| Formula | Space group | Theory | Atomic volume [Å³ per atom] |
|---|---|---|---|
| Ti<sub>2</sub>ZrN<sub>3</sub> | R32, No. 155 | r²SCAN | 10.4 |